We ran r2SCAN on interstitial arsenic (Asᵢ) in α-trisilicon tetranitride in P31c, No. 159 (remark: the spin is unsure; a lower state may be missing) and found that its unpaired electron count at charge -3 is 0.0, its As local moment for q = +2 (PAW sphere) is 0.42 Bohr magnetons, its As local moment for q = 0 (PAW sphere) is 0.39 Bohr magnetons and its As local moment for q = -2 (PAW sphere) is 0.37 Bohr magnetons.

We ran ωB97M-V/C-PCM//B3LYP-D4 on F⁻ attack on a Zr(OH)₂F-OZr(OH)₃ cluster representing ZrO₂ with Zr–O bond rupture in aqueous medium (with 3 extra explicit water molecules and 1 M etchant, route where the new group first attaches to the metal) (remark: this method missed its lab check; includes the metal's uptake of water; the metal may hold too few waters; forms with a further bridge, which can be much lower, were left out) and found that its Gibbs free energy of association of the separated reactants into the reactant complex at 25 °C is -77.2 kJ mol⁻¹, its activation free energy ΔG‡ from the isolated reactants to TS1 at 25 °C (H transfer with formation of the Zr-F bond) is -78.1 kJ mol⁻¹, its relative free energy of the pre-cleavage intermediate carrying a new non-aqua ligand on the metal (25 °C, sum of isolated reactants set to zero) is -183.3 kJ mol⁻¹, its G(TS2) − G(separated reactants) for the Zr–O bond-breaking step at 25 °C is -114.9 kJ mol⁻¹ and its G_rel of the product complex (25 °C, reference: infinitely separated reactants) is -130.7 kJ mol⁻¹.